Computed values

Formula & Space group & Case & Method & Remark & Result \\
\hline
boron monosulfide & #186 & - & hybrid DFT (HSE06) & doubtful: it includes the strain energy of another functional's geometry & ΔE relative to R-3m 1017 meV atom⁻¹ \\
CuAg$_{2}$Li$_{3}$ & #38 & -1% biaxial strain in the (001) plane & MACE-MPA-0 (machine-learned potential) & - & strain energy 0.671 meV atom⁻¹; mean in-plane stress (negative in compression) -0.691 GPa \\
AlCuAu$_{2}$Te$_{4}$ & #42 & - & DFT (r2SCAN) & - & density of states within about 0.4 eV of the Fermi energy 0.492 states/eV per atom \\
FeZr$_{2}$Hf$_{4}$As$_{2}$ & #38 & -3% uniaxial strain along [010], other dimensions held & PBEsol+DMFT & - & maximum long-time d-shell magnetic moment in the paramagnetic phase 0.286 μB; largest instantaneous d-shell magnetic moment 1.758 μB; effective mass enhancement 1.088 \\
CrCaBr$_{6}$ & #148 & - & DFT (r2SCAN) & - & C$_{13}$ 18.15 GPa; C$_{33}$ 41.41 GPa; C$_{44}$ 12.76 GPa; VRH Poisson's ratio 0.303; longitudinal wave velocity of the polycrystalline aggregate 3.118 km/s; v$_{t}$ (polycrystal) 1.656 km/s \\
Au3NO3Se & R3c & - & DFT (PBEsol) & - & directionally averaged hole effective mass (harmonic mean) 1.001 m₀; modulus of rigidity (Hill average) 11.33 GPa; Young's modulus E in the Hill approximation 31.87 GPa; C$_{11}$ 83.70 GPa; C$_{12}$ 48.99 GPa \\
MoCoGaC & P-3m1 & - & hybrid DFT (HSE06) & - & density of states within about 0.2 eV of the Fermi energy 0.290 states/eV per atom \\
Cu$_{2}$PtY$_{3}$Mg$_{3}$ & #189 & at 2 GPa & DFT (LDA) & - & cell volume per atom 19.6 Å^3/atom \\